DFT results

r²SCAN predicts that an ordered alloy with Pb on 1 of 16 Ge sites in Ge in Fd-3m (neutral Ge15Pb cell of symmetry F-43m, in tension along [111], other stresses relaxed) has a distance between the Ge-Ge neighbours that the load stretches most (at 0% tensile strain) of 2.501 Å, a distance between the Ge-Ge neighbours that the load stretches most (at 1% tensile strain) of 2.519 Å, a distance between the Ge-Ge neighbours that the load stretches most (at 2.5% tensile strain) of 2.547 Å, a distance between the Ge-Ge neighbours that the load stretches most (at 5% tensile strain) of 2.597 Å, a distance between the Ge-Ge neighbours that the load stretches most (at 7.5% tensile strain) of 2.654 Å and a distance between the Ge-Ge neighbours that the load stretches most (at 10% tensile strain) of 2.722 Å.